Computed values

Task: estimate the WC result for a (11-20) slab of rhombohedral VFe$_{4}$AlSi$_{2}$ (space group R-3m, No. 166) (3.9 Å slab) (remark: doubtful).
Answer: computed bandgap 0.0 eV

Q: What does PET-OMAD-S (machine-learned potential) give for anti-NiAs-type rhodium monoboride?
A: The V/N is 10 Å³/atom.

Q: What does DFT-HSE06 give for a (100) slab of tetragonal BaRhGe$_{3}$ (space group I4mm, No. 107) (9.0 Å slab)?
A: The DOS within ~0.2 eV of E$_{F}$ is 0.506 states/eV per atom.

Q: What does DFT-PBEsol give for triclinic Be$_{2}$GeSiAsP$_{3}$ (space group P1, No. 1)?
A: The polycrystalline longitudinal sound velocity is 7.182 km/s, the polycrystalline transverse sound velocity is 4.335 km/s and the Debye temperature Θ$_{D}$ from the average sound velocity is 549.4 K.